Calculated properties

According to r2SCANh, ordered ZnSe₀.₅S₀.₅ [P4̄m2, No. 115] has a computed band gap of 2.79 eV. At the G0W0@r2SCAN level, wurtzite-derived Mg₂PN₃ shows a computed lowest direct energy gap at the G0W0 level including spin–orbit interaction of 6.60 eV and a computed difference between the direct and fundamental band gaps (G0W0+SOC) of 0.77 eV. According to r2SCAN+rVV10, Ba₃As₂P [P6̄2m, No. 189] has an aa component of the lattice thermal conductivity tensor at 300 K (BTE with r2SCAN force constants) of 2.57 W/mK, a component of the lattice thermal conductivity tensor along b at 300 K (DFT-r2SCAN, BTE) of 2.57 W/mK, a κph ∥ c (300 K, BTE, r2SCAN) of 2.60 W/mK, a cutoff MFP giving half of the total lattice thermal conductivity at 300 K by the BTE with the r2SCAN meta-GGA of 27.5 nm, a directionally averaged lattice thermal conductivity κl at 300 K for a monoisotopic composition (Peierls–Boltzmann equation, r2SCAN) of 2.59 W/mK and a relative weight of four-phonon processes in the scattering of heat-conducting phonons at 300 K (r2SCAN Boltzmann transport) of 5.3 %. At the r2SCAN+U with the gap of HSE06, with independent particles level, VCaO₂ [I4₁/amd, No. 141] shows a film extinction coefficient at 365 nm of 0.00 and a film RI at 365 nm of 2.20. According to r2SCAN+rVV10, LiSr₄CuO₁₀C₂ [I4̄2m, No. 121] has a shear modulus of elasticity of 37 GPa and an elastic modulus of 98 GPa. At the PBEsol, with the gap widened to HSE06's level, ordered Na₀.₅Li₀.₅AsS₂ [P1, No. 1] shows a high-frequency dielectric constant with the band gap corrected to the HSE06 value of 6.2 and a static dielectric constant ε0 with a scissor correction to the HSE06 gap of 12.6. According to r2SCAN+rVV10, AgHgCdAlS4 [I-4] has a density of 5.18 g/cm3, an energy above the convex hull of competing phases of 14 meV atom⁻¹ and a cohesion energy of 3.35 eV atom⁻¹. At the isotropic Eliashberg theory in r2SCAN level, TmAl2Ge2 [P-3m1] shows an isotropic Migdal–Eliashberg critical temperature of 0.0 K. At the r²SCAN level, Cu10In7 [C2/m] shows a density of 8.73 g/cm3, an energy above the convex hull of competing phases of 0 meV atom⁻¹, a cohesion energy of 3.33 eV atom⁻¹ and a density of states at the Fermi level of 0.22 per eV per atom. At the r2SCAN, with independent particles level, TaAs6O12 [R-3] shows a film extinction coefficient at 365 nm of 0.04 and a film RI at 365 nm of 2.06. At the r²SCAN level, Zr₈C₅ [R3̄m, No. 166] shows a formation enthalpy of -0.83 eV atom⁻¹. At the r2SCAN+U level, Pt₃₄Mn₃O₄₀ [I4/mmm, No. 139] shows a density of 12.53 g/cm3, an energy above the convex hull of competing phases of 709 meV atom⁻¹ and a density of states at the Fermi level of 0.44 per eV per atom. At the r2SCAN+rVV10 level, Ca2LaZn [I4/mmm] shows a total magnetic moment per atom of 0.00 Bohr magnetons per atom. At the r2SCAN+rVV10 level, ordered AgTe₀.₅S₁.₅ [Cc, No. 9] shows a density of 5.39 g/cm3, an energy above the convex hull of competing phases of -5 meV atom⁻¹ and a cohesion energy of 3.10 eV atom⁻¹. According to r²SCAN, Sc₂GeO₅ [C2/c, No. 15] has a static εr of 11.3. At the PBEsol, with HSE06's band energies level, ZnBaO₂ [P3₁21, No. 152] shows an acoustic phonon contribution to electron resistivity (to the nearest 5%) of 5 %, an electron momentum scattering time of 15 fs, a mobility of electrons along the most favourable axis, calculated with full matrix elements of 72 cm²/(V s), a thermopower magnitude at an electron density of 10¹⁸ cm⁻³ from the same model of 330 μV K⁻¹, a HSE06 electron DOS effective mass of 0.39 m_e and an acoustic scattering fraction of the p-type resistivity ρac/ρ (nearest 5%) of 5 %.